Simulation summary

formula, symmetry, case, theory, remark, result
AgPt, P-3m1, on the lattice of AgAl, rSCAN, -, DOS near E_F (about ±0.2 eV) 0.749 states/eV per atom
orthorhombic NbMo3, Cmmm, -, AM05, -, DOS near E_F (about ±0.2 eV) 0.497 states/eV per atom; mean Fermi velocity ⟨v_F⟩ 7.181 10⁵ m/s
tetragonal TiSiCN, P4/mmm, -, PBEsol, -, DOS near E_F (about ±0.2 eV) 0.330 states/eV per atom; mean Fermi velocity ⟨v_F⟩ 6.806 10⁵ m/s; Voigt–Reuss–Hill shear modulus 148.2 GPa; E_VRH 365.5 GPa; elastic modulus C11 466.5 GPa; elastic modulus C12 59.13 GPa
rhombohedral Sb, R-3m, -2% biaxial strain in the (10-10) plane, PBE, doubtful, DOS near E_F (about ±0.2 eV) 0.108 states/eV per atom; directionally averaged resistivity–mean free path product 67.45 10⁻¹⁶ Ω m²
rhombohedral Ba2N, R-3m, -2.4% (0001) biaxial strain, PBE, -, DOS near E_F (about ±0.2 eV) 0.649 states/eV per atom; mean Fermi velocity ⟨v_F⟩ 2.785 10⁵ m/s
shandite-type Ni3Sn2S2, R-3m, -0.75% biaxial strain in the (0001) plane, r²SCAN, -, DOS near E_F (about ±0.2 eV) 0.443 states/eV per atom; strain energy E_s 0.789 meV/atom; ⟨σ_∥⟩ (tension positive) -1.035 GPa
TiWAlC, P63mc, on the lattice of TiWRuC, PBEsol, -, DOS near E_F (about ±0.2 eV) 0.406 states/eV per atom
rock-salt TiC, Fm-3m, -0.5% uniaxial strain along [111], PBEsol, -, "DOS near E_F (about ±0.2 eV) 0.150 states/eV per atom; ħω_p (directional average) 3.612 eV; bare in-plane plasma frequency ω_p,ab 3.582 eV; ħω_p,c 3.672 eV; directionally averaged resistivity–mean free path product 23.53 10⁻¹⁶ Ω m²; ρ_0λ within the basal plane 24.19 10⁻¹⁶ Ω m²"
Zn3NSb, Pm-3m, -, LAK, -, DOS near E_F (about ±0.2 eV) 0.158 states/eV per atom
δ-AuSn, P63/mmc, -, WC, -, DOS near E_F (about ±0.2 eV) 0.320 states/eV per atom; mean Fermi velocity ⟨v_F⟩ 11.43 10⁵ m/s
antiperovskite Ni3CdC, -, constrained to the Ni3CdN lattice, PBEsol, -, DOS near E_F (about ±0.2 eV) 0.811 states/eV per atom; largest single-site spin moment (m_max) 0.000 μ_B; ħω_p (directional average) 3.460 eV; directionally averaged resistivity–mean free path product 11.58 10⁻¹⁶ Ω m²
trigonal InBSbP, P3m1, -, r2SCAN+D3(BJ), -, DOS near E_F (about ±0.2 eV) 0.297 states/eV per atom; mean Fermi velocity ⟨v_F⟩ 7.706 10⁵ m/s